crystal  method  total energy change from the initial state [eV]
Si: the Si(001) surface with 3 F added, structure ede219  r²SCAN  -2.16
SiC: 4H-SiC with 2 C and 1 O added, and 1 Si removed, structure 2cdd54  Ours   (PBEsol)  -5.05
SiO2: α-quartz with 1 C and 3 N added, and 2 O removed, structure 35a03a  Ours   (PBEsol)  2.31
HfO2: polar orthorhombic HfO2 with 1 N, 1 Zr and 3 H added, and 1 Hf and 1 O removed, in charge state +2, structure 4a4cb0  r²SCAN  -0.16
ZrO2: monoclinic ZrO2 with 2 O, 1 Si and 1 H added, and 1 Zr removed, in charge state −1, structure ad84d1  Ours   (PBEsol)  -0.64
Ge: the Ge(001) surface with 3 O and 1 P added, structure 981a0e  r²SCAN  -0.70